{"compound": "Nb3B2", "space_group": "P4/mbm", "system": "+1% uniaxial strain along [110]", "method": "PET-MAD-S 1.6 (machine-learned potential)", "energy relative to the unstrained structure [meV/atom]": 1.266, "longitudinal stress in uniaxial tension (+) or compression (−) [GPa]": 3.270}